Compound	Space group	expt.	Theory	Result
GeSiO4	R-3	-	DFT-r2SCAN	density 1.90 g/cm³; energy above competing phases 82 meV/atom; cohesive energy 5.66 eV/atom
SiS4	I4_1/amd	-	r2SCAN+rVV10	density 2.03 g/cm³; cohesive energy 3.70 eV/atom
WCsO3F	Cm	-	DFT-r2SCAN	density 6.34 g/cm³; cohesive energy 5.61 eV/atom
Y3H2	P6_3/mmc	-	r2SCAN+rVV10	density 4.35 g/cm³; energy above competing phases 19 meV/atom; cohesive energy 4.02 eV/atom; states at Fermi level 0.53 per eV per atom
TcScB2	Pnma	-	DFT-r2SCAN	density 5.99 g/cm³; energy above competing phases 9 meV/atom; cohesive energy 6.41 eV/atom; states at Fermi level 0.11 per eV per atom
MoZn9	R-3m	-	DFT-PBEsol	density 7.78 g/cm³; states at Fermi level 0.21 per eV per atom
Au3YF6	P-31m	-	DFT-r2SCAN	density 7.58 g/cm³; energy above competing phases 177 meV/atom; cohesive energy 4.05 eV/atom
In2CsAsS2	P-4m2	-	r2SCAN+rVV10	density 4.78 g/cm³; energy above competing phases 56 meV/atom; cohesive energy 3.42 eV/atom
ZnYSi	P-6m2	-	r2SCAN+rVV10	density 5.20 g/cm³; cohesive energy 4.35 eV/atom; states at Fermi level 0.383 per eV per atom
Ti7C	P-3m1	-	DFT-r2SCAN	density 4.53 g/cm³; cohesive energy 5.28 eV/atom; states at Fermi level 0.952 per eV per atom
V4Nb5S	Amm2	-	DFT-r2SCAN	density 7.29 g/cm³; energy above competing phases 106 meV/atom; cohesive energy 5.57 eV/atom; states at Fermi level 1.07 per eV per atom
calcite-type ScBO3	R-3c	density 3.47 g/cm³ (calcite, X-ray)	r2SCAN+rVV10	density 3.47 g/cm³; energy above competing phases -8 meV/atom; cohesive energy 7.13 eV/atom